Computed values

compound	symmetry	experimental value	theory	E_form [eV atom⁻¹]
Nb4CoSi	#124	-	PBE	-0.37
GST124 (GeSb2Te4)	#160	GeSb2Te4 (layered tetradymite-like, R-3m): formation enthalpy -79.14 kJ/mol (298 K, silver-saturated, extrapolated from 455-505 K, EMF of galvanic cells)	LDA	-0.10